Calculated properties

compound & symmetry & method & result \\
\hline
NiAsTe & P21/c & r2SCAN & average partial charge on nickel by Bader partitioning 0.11 e; average partial charge on arsenic by Bader partitioning -0.07 e; average partial charge on tellurium by Bader partitioning -0.03 e \\
AuBi & Fm-3m & r2SCAN+rVV10 & average partial charge on gold by Bader partitioning -0.61 e; average partial charge on bismuth by Bader partitioning 0.61 e \\
ScZrPdIn & P4mm & r2SCAN & average partial charge on scandium by Bader partitioning 1.50 e; average partial charge on zirconium by Bader partitioning 1.15 e; average partial charge on palladium by Bader partitioning -1.58 e; average partial charge on indium by Bader partitioning -1.07 e \\
Ge3Sb2O9 & P6_3/m & r2SCAN+rVV10 & average partial charge on germanium by Bader partitioning 2.52 e; average partial charge on antimony by Bader partitioning 2.09 e; average partial charge on oxygen by Bader partitioning -1.30 e \\
ordered BaHf0.5Ti0.5O3 & P4mm & r2SCAN & average partial charge on barium by Bader partitioning 1.58 e; average partial charge on hafnium by Bader partitioning 2.66 e; average partial charge on titanium by Bader partitioning 2.31 e; average partial charge on oxygen by Bader partitioning -1.35 e \\
RbHBrF & Cm & r2SCAN+rVV10 & average partial charge on rubidium by Bader partitioning 0.88 e; average partial charge on hydrogen by Bader partitioning 0.68 e; average partial charge on bromine by Bader partitioning -0.76 e; average partial charge on fluorine by Bader partitioning -0.79 e \\
Ca2LaGa6 & P6/mmm & r2SCAN & average partial charge on calcium by Bader partitioning 1.41 e; average partial charge on lanthanum by Bader partitioning 1.46 e; average partial charge on gallium by Bader partitioning -0.71 e \\
Sr2RhPt3Ga4 & P-4m2 & r2SCAN & average partial charge on strontium by Bader partitioning 1.43 e; average partial charge on rhodium by Bader partitioning -0.66 e; average partial charge on platinum by Bader partitioning -1.33 e; average partial charge on gallium by Bader partitioning 0.45 e \\
TeF4 & P2_12_12_1 & r2SCAN+rVV10 & average partial charge on tellurium by Bader partitioning 2.81 e; average partial charge on fluorine by Bader partitioning -0.70 e \\
C4H12N2O8SeU & C2/m & r2SCAN+rVV10 & average partial charge on nitrogen by Bader partitioning -0.09 e; average partial charge on hydrogen by Bader partitioning 0.09 e; average partial charge on uranium by Bader partitioning 3.07 e; average partial charge on carbon by Bader partitioning 0.24 e; average partial charge on oxygen by Bader partitioning -0.87 e; average partial charge on selenium by Bader partitioning 2.10 e \\
Rb2KAg3Bi2 & R-3m & r2SCAN+rVV10 & average partial charge on rubidium by Bader partitioning 0.72 e; average partial charge on potassium by Bader partitioning 0.79 e; average partial charge on silver by Bader partitioning -0.23 e; average partial charge on bismuth by Bader partitioning -0.77 e \\
InSe & I4/mmm & r2SCAN & average partial charge on indium by Bader partitioning 0.89 e; average partial charge on selenium by Bader partitioning -0.89 e \\
FeRuRh6 & P4/mmm & r2SCAN & average partial charge on iron by Bader partitioning 0.77 e; average partial charge on ruthenium by Bader partitioning 0.25 e; average partial charge on rhodium by Bader partitioning -0.17 e \\
Ti4FeZn3 & P4/mmm & r2SCAN & average partial charge on titanium by Bader partitioning 1.15 e; average partial charge on iron by Bader partitioning -1.36 e; average partial charge on zinc by Bader partitioning -1.08 e \\
C14 MgIr2 & - & r2SCAN & average partial charge on magnesium by Bader partitioning 1.66 e; average partial charge on iridium by Bader partitioning -0.83 e \\
In3UI7 & P1 & r2SCAN+U & average partial charge on indium by Bader partitioning 0.66 e; average partial charge on uranium by Bader partitioning 2.03 e; average partial charge on iodine by Bader partitioning -0.57 e \\
BaBi3 & Cmcm & r2SCAN+rVV10 & average partial charge on barium by Bader partitioning 1.19 e; average partial charge on bismuth by Bader partitioning -0.40 e \\
HfTiCoCu & F-43m & r2SCAN & average partial charge on hafnium by Bader partitioning 1.36 e; average partial charge on titanium by Bader partitioning 1.25 e; average partial charge on cobalt by Bader partitioning -1.41 e; average partial charge on copper by Bader partitioning -1.21 e \\
Li2RuBr6 & P-31m & r2SCAN+rVV10 & average partial charge on lithium by Bader partitioning 0.90 e; average partial charge on ruthenium by Bader partitioning 1.11 e; average partial charge on bromine by Bader partitioning -0.49 e \\
FeC3O3S & P-1 & r2SCAN+rVV10 & average partial charge on iron by Bader partitioning 0.79 e; average partial charge on carbon by Bader partitioning 1.00 e; average partial charge on oxygen by Bader partitioning -1.19 e; average partial charge on sulfur by Bader partitioning -0.23 e \\
BaSr2PbS4 & Imma & r2SCAN+rVV10 & average partial charge on barium by Bader partitioning 1.45 e; average partial charge on strontium by Bader partitioning 1.52 e; average partial charge on lead by Bader partitioning 1.05 e; average partial charge on sulfur by Bader partitioning -1.39 e \\
Rb4KCu3F12 & I4/mmm & r2SCAN & average partial charge on rubidium by Bader partitioning 0.91 e; average partial charge on potassium by Bader partitioning 0.88 e; average partial charge on copper by Bader partitioning 1.52 e; average partial charge on fluorine by Bader partitioning -0.76 e \\
Ni3RhCu & P21/m & r2SCAN & average partial charge on nickel by Bader partitioning 0.06 e; average partial charge on rhodium by Bader partitioning -0.25 e; average partial charge on copper by Bader partitioning 0.06 e \\
In5Sn2Bi5 & C2/m & r2SCAN+rVV10 & average partial charge on indium by Bader partitioning 0.14 e; average partial charge on tin by Bader partitioning 0.00 e; average partial charge on bismuth by Bader partitioning -0.14 e \\